Calculated properties

rhombohedral TiKSe2 (R3m), (11-20) surface, 3.7 Å thin film
functional: PBEsol
electron affinity: 3.26 eV

tetragonal MgPbO2 (P4/nmm), (100) surface, 6.4 Å thin film
functional: PBE+D3
electron affinity: 3.35 eV

WS2, neutral S-on-W antisite in a sheet, 36-atom cell
functional: PBE
electron affinity: 4.76 eV

MgTe, (110) thin film, thickness ~12 Å, S replacing the outermost Te atoms
functional: PBEsol
electron affinity: 3.79 eV

trigonal Al2GaPAs2 (P3m1), (11-20) surface, 4.0 Å thin film
functional: SCAN
electron affinity: 3.71 eV

tetragonal TlCuSe2 (I-42d), (110) surface, 6.2 Å thin film
functional: PBE+D3(BJ)
electron affinity: 4.70 eV

BiSrS2F, nanosheet
functional: r2SCAN
electron affinity: 4.20 eV

3R-MoS2, nanosheet, 2 monolayers
functional: r2SCAN+D3(BJ)
remark: doubtful
electron affinity: 4.34 eV
experiment: MoS2 (P63/mmc): electron affinity 4 eV

TiO2, (110) thin film, with a thickness of about 13 Å
functional: LDA
electron affinity: 5.69 eV

CuPt-ordered In0.5Ga0.5As, (11-20) surface, 10.4 Å thin film
functional: HSE03
electron affinity: 3.96 eV

2H-SiC, (10-10) surface, slab thickness 8.0 Å, H-passivated
functional: HSE06@PBE
electron affinity: 1.59 eV

orthorhombic ordered AlP0.5As0.5 (Pmn2_1), (100) surface, 9.9 Å thin film
functional: LDA
electron affinity: 4.88 eV

galena (PbS) (Fm-3m), (001) surface, 8.8 Å thin film
functional: PBEsol
electron affinity: 3.56 eV
experiment: PbS (Fm-3m): electron affinity 4.6 eV (300 K)

Zr2Sn2SeS7, sheet
functional: HSE06
electron affinity: 6.05 eV

BiSb5Te9 (Cm), sheet, 1 layer
functional: r2SCAN+D3(BJ)
electron affinity: 4.21 eV

monoclinic CuAuCs2O2 (C2/m), (010) surface, 11.6 Å thin film
functional: r2SCANh
electron affinity: 0.93 eV